| Compound | Space group | System | Theory | Remark | Result |
|---|---|---|---|---|---|
| a single Ir adatom on Ag(110) | - | - | transition-state theory on RPBE with r2SCAN+rVV10's prefactor | the same calculation in r2SCAN+rVV10 missed its lab check on barriers; the adatom is metastable, as it's lower once it enters or rearranges the surface; functionals disagree on its spin; the prefactor is assumed, and may be tenfold off | site-exchange rate per path with a top-layer atom, 25 °C 4.2e+09 s⁻¹; site-exchange rate per path with a top-layer atom, 100 °C 1.6e+10 s⁻¹; site-exchange rate per path with a top-layer atom, 250 °C 7.5e+10 s⁻¹ |
| α-beryllium oxide | - | Ag interstitial defect (Ag<sub>i</sub>) | r²SCAN | the spin is unsure; a lower state may be missing; the guest may have taken a host atom's site | number of unpaired electrons in the 0 charge state 1; number of unpaired electrons in the -1 charge state 0.0; local magnetic moment on the Ag atom in charge state 0, within its PAW sphere 0.18 μB |
| hexagonal ruthenium | P6<sub>3</sub>/mmc | F-N complex (off-center substitutional F at the Ru site, interstitial N), supercell: 96 sites, separation: 2.42 Å, shared host neighbors: none, Ru neighbors: 3 for F, 5 for N | r²SCAN | - | relaxation volume change ΔV<sub>rel</sub> on pairing -1.6 Å³; max. displacement of a matrix atom 0.12 Å; q<sub>Bader</sub>(F) -0.67 e; closest F-Ru contact 2.09 Å; off-center displacement of F 0.77 Å; q<sub>Bader</sub>(N) -0.99 e |
| amorphous SiO<sub>2</sub> with an areal OH density of 4.1 groups/nm² | - | reaction O-H* + O-GeF3* → (O)2GeF2* + HF (later ligand exchange; following O-H* + GeF4 → O-GeF3* + HF; the grafted Ge is bonded to one O and one OH of the surface), surface supercell of 1.45 nm² | transition-state theory on r2SCAN+rVV10 | this method missed its lab check on barriers; one patch of a glass that a learned potential made | log10 of the rate constant in s⁻¹ at 100 °C 1.2; log10 of the rate constant in s⁻¹ at 200 °C 3.6; log10 of the rate constant in s⁻¹ at 300 °C 5.1; log10 of the rate constant in s⁻¹ at 400 °C 6.2 |